a Ga vacancy with added H near the interface of amorphous SiO2 on amorphous InGaZnO4, 2.6 Å into the amorphous InGaZnO4 from interface 1 by HSE06 hybrid DFT (remark: one site in one model; not checked against measurements) => binding energy (positive if bound) relative to a free H atom (charge 0 before and after) 5.22 eV
Ge on Zn's site with added H near the interface of amorphous Al2O3 on amorphous InGaZn4O7, 2.3 Å into the amorphous InGaZn4O7 from interface 1 by r2SCAN meta-GGA (remark: one site in one model; its depth differs with its charge; not checked against measurements) => binding energy (positive if bound) relative to a free H atom (Fermi level at the VBM of amorphous InGaZn4O7) 3.32 eV, binding energy (positive if bound) relative to a free H atom (Fermi level at mid-gap of amorphous InGaZn4O7) 2.66 eV, binding energy (positive if bound) relative to a free H atom (Fermi level at the CBM of amorphous InGaZn4O7) 2.00 eV
an O vacancy with added H near the interface of amorphous Al2O3 on amorphous InGaZnO4, 5.1 Å into the amorphous Al2O3 from interface 1 by HISS (remark: one site in one model; a nearby site is lower; a lower state of another sort isn't counted; a lower structure may be missing; the passivant doesn't stay bonded at the defect; not checked against measurements) => binding energy (positive if bound) relative to a free H atom (Fermi level at the VBM of amorphous InGaZnO4) 6.27 eV, binding energy (positive if bound) relative to a free H atom (Fermi level at mid-gap of amorphous InGaZnO4) 4.50 eV
V_O with added H near the a-Al2O3/a-InGa3Zn2O8 interface, 1.2 Å into the a-Al2O3 from interface 1 by HSE06 hybrid DFT (remark: one site in one model; not checked against measurements) => binding energy (positive if bound) relative to a free H atom (charge 0 before and after) 1.35 eV
V_O with added H near the a-HfO2/a-In3GaZn2O8 interface, 1.2 Å into the a-In3GaZn2O8 from interface 1 by r2SCAN meta-GGA (remark: one site in one model; the defect moves or rebonds away from this site; a lower structure may be missing; the passivant doesn't stay bonded at the defect; not checked against measurements) => binding energy (positive if bound) relative to a free H atom (charge +2 before and after) 2.03 eV, binding energy (positive if bound) relative to a free H atom (Fermi level at mid-gap of amorphous In3GaZn2O8) 2.06 eV, binding energy (positive if bound) relative to a free H atom (Fermi level at the CBM of amorphous In3GaZn2O8) 2.65 eV
undercoordinated C site (three Si neighbors, one dangling bond) to which H has been added near the boundary between SiO2 and the polar planes of 4H-SiC (model 3), 0.9 Å from the SiO2/4H-SiC(000-1) C-face interface (interface 2), on the 4H-SiC side by r2SCAN meta-GGA (remark: one site in one model; a lower structure may be missing; the same calculation in HSE06 missed its lab check) => binding energy (positive if bound) relative to a free H atom (charge 0 before and after) 4.32 eV, binding energy (positive if bound) relative to a free H atom (Fermi level at the VBM of 4H-SiC) 4.32 eV, binding energy (positive if bound) relative to a free H atom (Fermi level at mid-gap of 4H-SiC) 4.32 eV, binding energy (positive if bound) relative to a free H atom (Fermi level at the CBM of 4H-SiC) 3.12 eV
Si dangling bond (backed by three N) with added H near the interface of SiO2 on Si3N4 (model 2), 2.4 Å into the a-Si3N4 from interface 2 by r2SCAN meta-GGA (remark: one site in one model; a lower structure may be missing; not checked against measurements) => binding energy (positive if bound) relative to a free H atom (charge 0 before and after) 4.08 eV, binding energy (positive if bound) relative to a free H atom (Fermi level at the VBM of amorphous Si3N4) 3.67 eV, binding energy (positive if bound) relative to a free H atom (Fermi level at mid-gap of amorphous Si3N4) 4.08 eV, binding energy (positive if bound) relative to a free H atom (Fermi level at the CBM of amorphous Si3N4) 2.50 eV
Zn vacancy containing extra H near the interface of amorphous HfO2 on amorphous InGaZn4O7, 2.2 Å into the a-InGaZn4O7 from interface 1 by HSE06 hybrid DFT (remark: one site in one model; includes a wider rearrangement of the stack; the passivant doesn't stay bonded at the defect; its depth differs with its charge; not checked against measurements) => binding energy (positive if bound) relative to a free H atom (Fermi level at the CBM of amorphous InGaZn4O7) 3.24 eV
near-interface In–H complex (In on the Si site) in SiO2/Si(001), in the silicon, 3.6 Å away from interface 1 by HSE06 hybrid DFT (remark: one site in one model; not checked against measurements) => binding energy (positive if bound) relative to a free H atom (charge 0 before and after) 2.41 eV, binding energy (positive if bound) relative to a free H atom (Fermi level at the VBM of Si) 2.41 eV, binding energy (positive if bound) relative to a free H atom (Fermi level at mid-gap of Si) 2.08 eV, binding energy (positive if bound) relative to a free H atom (Fermi level at the CBM of Si) 1.51 eV